Calculated properties

With DD-PBE0 on HSE06 geometries, we obtain for a nearest-neighbor C$_\text{N}$–C$_\text{N}$ pair in h-BN in P6$_3$/mmc (at the measured lattice, charge +1, spin 1/2, about C2v symmetry, nucleus: B with 3 N at 1.44 Å, 3.9 Å from the atom with the most spin) a ¹¹B Fermi contact term A$_{iso}$ of -4.13 MHz, an axial part b of the boron-11 hyperfine tensor (where A∥ = a + 2b) of 0.79 MHz, a boron-11 quadrupole coupling constant (QCC) of 3.78 MHz and a spin-up minus spin-down electron count in the atom's Voronoi cell of -0.002 electrons.

With HSE, we obtain for a nearest-neighbor In$_\text{Si}$–Cr$_\text{i}$ pair in diamond cubic Si (charge 0, spin 5/2, about C3v symmetry, nucleus: Si with 4 Si at 2.35 to 2.42 Å and 1 Cr at 2.74 Å, 2.74 Å from the atom with the most spin, mean of 3 alike) (remark: the isotropic part lacks core polarization) an eigenvalue of A(²⁹Si) closest to zero of 0.08 MHz, a ²⁹Si hyperfine parameter A$_2$ (principal values ordered by magnitude) of 4.05 MHz and a ²⁹Si HF tensor principal value A$_{ii}$ (largest in magnitude) of 4.51 MHz.

Calculations on a BaTiO$_3$-based perovskite alloy with 1 Sr on the Ba sublattice and 1 Zr on the Ti sublattice per 8 formula units (single SQS, zero stress, space group R3m) with HSE06 on r2SCAN+rVV10 geometries (remark: not checked against measurements) yield a theoretical bandgap energy of 3.97 eV.

With binary-encounter-Bethe (BEB) theory on G0W0 levels//ωB97X-D3(BJ), we obtain for gaseous CS2 (name: carbon disulfide) (remark: not checked against measurements) a total electron-impact ionization cross section at 100 eV of 8.44 Å², a total electron-impact ionization cross section at 200 eV of 6.37 Å², a total electron-impact ionization cross section at 500 eV of 3.59 Å² and a total electron-impact ionization cross section at 1000 eV of 2.14 Å².